DFT results

YZrMo4 (#216), neutral yttrium vacancy (V_{Y}), 24-atom cell, chemical potentials of the pure elements by DFT (LDA) (remark: doubtful: it includes the strain energy of another functional's geometry) -> defect formation energy 5.51 eV
Sr2MgIn2 (P4/mbm) by DFT-r2SCAN -> mean atomic volume 33.4 Å³/atom
Hg2ZnSTe2 (#8), selenium-on-tellurium substitution (Se_{Te}) (site 2 of 4), on 1 of 12 sublattice sites by B1WC (remark: doubtful) -> calculated largest E_g near the Fermi energy 0.481 eV, calculated gap between the highest occupied and lowest unoccupied levels 0.481 eV
NbIr (P4/mmm), Lu substituting for Nb, 1 in 16 by DFT-PBEsol -> mean density of states in a window of roughly ±0.4 eV centred on E_F 0.827 states/eV per atom
Ba2H3I (P-3m1), (11-20) surface, 6.7 Å film by DFT-PBEsol -> ionisation energy 3.71 eV
Li5NBr2 (Immm), (010) surface, 6.0 Å film by DFT-HSE06 -> E_vac − E_CBM 1.91 eV
beta-Ga2Se3 (Cc) by DFT-HSE06 -> calculated largest E_g near the Fermi energy 2.115 eV, calculated gap between the highest occupied and lowest unoccupied levels 2.115 eV; vs expt.: band gap 2.04 eV (β, 77 K, indirect, electroabsorption)
HfBi2Sb (#36) by DFT-r2SCAN -> mean atomic volume 26.8 Å³/atom
fcc copper, antimony at a substitutional site (Sb_{Cu}), on 1 of 27 sublattice sites by AM05 (remark: doubtful) -> mean density of states in a window of roughly ±0.4 eV centred on E_F 0.324 states/eV per atom
Mg6LaIn2 (#123), neutral lanthanum vacancy (V_{La}), 36 atoms per supercell by DFT-HSE06 -> mean density of states in a window of roughly ±0.4 eV centred on E_F 0.339 states/eV per atom
Ta4Pd (#2) by SOGGA -> calculated electronic band gap 0.00 eV
MoNiP (#62) by DFT-r2SCAN -> mean density of states in a window of roughly ±0.4 eV centred on E_F 0.709 states/eV per atom